La2Ni4SnSb3 [P-4m2] | r²SCAN | density 8.22 g/cm³
YAsOSe₂ [P4/nmm] | r²SCAN+rVV10 | density 5.51 g/cm³
LaPt₅Sb [R3̄] | r²SCAN (remark: elastically unstable) | density 15.6 g/cm³
CoFeS₃ [Cmc2₁] | r²SCAN | density 5.23 g/cm³
Sr2Ir3AuSb4 [P-4m2] | r²SCAN | density 10.4 g/cm³
Ti₂FeRh₅B₂ [P4/mbm] | r²SCAN | density 9.11 g/cm³
YbHgPb [P6₃/mmc] | r²SCAN | density 12 g/cm³
NdAgAs2 [P4/nmm] | r²SCAN | density 7.68 g/cm³
V₂NiAl [P4/mmm] | r²SCAN (remark: elastically unstable) | density 6.03 g/cm³
LaSbOSe₂ [P4/nmm] | r²SCAN+rVV10 | density 6.04 g/cm³
Ba₂YBiO₆ [R3̄] | r²SCAN | density 7.00 g/cm³
PbPdBr₆ [C2/c] | r²SCAN+rVV10 | density 5.64 g/cm³
KBe₂B₂O₄(BO₃) [Pmn2₁] | r²SCAN | density 2.30 g/cm³
CaAg₂(CO₃)₂ [P3̄] | r²SCAN+rVV10 (remark: elastically unstable) | density 4.38 g/cm³
Sc₃RhIn₂ [Cmmm] | r²SCAN | density 6.32 g/cm³
NiAl6Ge2 [P-62m] | r²SCAN (remark: elastically unstable) | density 4.25 g/cm³